CuFePt$_2$F$_{12}$ (space group P$\bar{1}$) by HSEsol => net moment 0.31 μB per atom
BiSb3Se4Te2 (space group Pm), +1.5% biaxial strain in the (001) plane by PBE+D3 (remark: doubtful: the gap is so narrow that the bands may be inverted) => mean electron mass 0.12 electron masses
Hf$_3$Al$_3$C$_5$ (space group P6$_3$/mmc), +1% isotropic strain within the (0001) plane by r²SCAN => density of states within about 0.4 eV of the Fermi level 0.078 states/eV per atom, energy relative to the unstrained cell 3.867 meV/atom, mean in-plane stress, positive in tension 5.112 GPa
LaPbGe (space group P-6m2) by PET-OMat-S (machine-learned potential) => lowest optical phonon at the zone centre (negative if imaginary) 12.49 cm⁻¹
Rb$_4$PdPtC$_4$ (space group C2/m), +4.5% [010]/[100] shear strain by GGA-PBE (remark: doubtful) => hole mass (harmonic mean over directions) 0.513 m_e
AgIn (space group C2/m), -1.5% isotropic strain within the (001) plane by r²SCAN => lowest optical phonon at the zone centre (negative if imaginary) 54.61 cm⁻¹
BiInSe$_3$, nanosheet, both in-plane lattice constants changed by +1.5% by GGA-PBEsol (remark: without LO-TO splitting) => top optical phonon 190 cm⁻¹
SnGe$_4$Te$_5$ (space group Cm), -1.2% isotropic strain within the (001) plane by r²SCAN => calculated smallest direct gap 0.620 eV
Li$_6$NBr$_3$ (space group Fm$\bar{3}$m), pressurized to 8 GPa by SevenNet-0 (machine-learned potential) => lowest optical phonon at the zone centre (negative if imaginary) -237.7 cm⁻¹
Sn$_3$SiO$_8$ (space group Pmm2) by PBE+D3(BJ) (remark: doubtful: it includes the strain energy of another functional's geometry) => energy of formation -1.68 eV per atom
Hf$_2$N (space group P4$_2$/mnm), +2% isotropic strain within the (001) plane by PET-OMat-S (machine-learned potential) => energy relative to the unstrained cell 13.33 meV/atom, mean in-plane stress, positive in tension 6.721 GPa
Au3Ag3Sn2 (space group Pmm2), -0.8% uniaxial strain along [010] by GGA-PBEsol => longest distance from Ag to its first shell of neighbours 3.093 Å, mean transverse strain 0.315 %
HfZr2Se6 (space group I4/mmm) by GGA-PBEsol (remark: doubtful: it includes the strain energy of another functional's geometry) => energy of formation -1.01 eV per atom
B$_2$NP (space group P$\bar{6}$m2) by rVV10 (remark: without LO-TO splitting) => top optical phonon 1328 cm⁻¹
LuPtSn (space group P-62m), +3% biaxial strain in the (0001) plane by r²SCAN (remark: doubtful) => energy relative to the unstrained cell 14.39 meV/atom
FePtPd$_3$Ni$_3$ (space group P$\bar{4}$m2) by LDA (VWN) => density of states within about 0.2 eV of the Fermi level 1.331 states/eV per atom, spin polarisation near the Fermi level -63.87 %, largest spin moment on one atom 3.125 μB
CdPbTe$_2$ (space group R3m) by LAK => volume 43.6 Å³ per atom
TaW$_7$ (space group C2/m) by SCAN => density of states within about 0.2 eV of the Fermi level 0.374 states/eV per atom
PtTe, sheet by LDA => density of states within about 0.2 eV of the Fermi level 0.606 states/eV per atom
Ni$_3$Au (space group R$\bar{3}$m) by SevenNet-l3i5 (machine-learned potential) => elastic constant C44 53.36 GPa, Poisson's ratio (Hill average) 0.356, longitudinal speed of sound in a polycrystal 4.549 km/s, transverse speed of sound in a polycrystal 2.151 km/s, elastic Debye temperature 305.2 K
Na$_2$MoCl$_3$Br$_3$ (space group R3m) by AM05 => density of states within about 0.2 eV of the Fermi level 0.602 states/eV per atom, spin polarisation near the Fermi level 100 %, largest spin moment on one atom 1.710 μB
W$_4$SSe$_6$Te (space group Cm), -1.5% isotropic strain within the (100) plane by rev-vdW-DF2 => volume 20.4 Å³ per atom
Ru$_2$Ni (space group P6$_3$/mmc) by GGA-PBEsol => volume 12.5 Å³ per atom
In$_4$GaAlSb$_6$ (space group Cm) by GGA-PBEsol => energy of formation -0.07 eV per atom
ZrNBr (space group Pmmn), +1.6% biaxial strain parallel to (001), zero out-of-plane strain by LDA => calculated band gap 1.58 eV
Pb$_2$FeNbO$_6$ (space group P4/mmm), -2.4% isotropic strain within the (001) plane by GGA-PBE (remark: not the ground state) => net moment 0.38 μB per atom
H2KLiS2 (space group P-4m2) by GGA-PBEsol => volume 19.3 Å³ per atom
AuCuIn$_2$O$_4$ (space group C2/m), uniaxial [100] strain of -0.8% by vdW-DF (remark: doubtful) => hole mass (harmonic mean over directions) 0.953 m_e
ZrSSe, nanosheet, both in-plane lattice constants changed by +1% by HSE => calculated smallest direct gap 2.079 eV
Tl$_6$SiGeF$_{14}$ (space group Cmmm), pressurized to 3 GPa by GGA-PBEsol => hole mass (harmonic mean over directions) 1.058 m_e
InNO$_4$ (space group P3$_2$21), uniaxial [11$\bar{2}$0] strain of -3% by GGA-PBE => lattice constant a 4.426 Å, lattice constant c 11.12 Å, density 5.190 g/cm³, mean distance to the nearest neighbour 1.518 Å, shortest distance from N to its first shell of neighbours 1.376 Å, longest distance from N to its first shell of neighbours 1.396 Å
HfVO$_4$ (space group I4$_1$md) by revPBE => calculated band gap 0.00 eV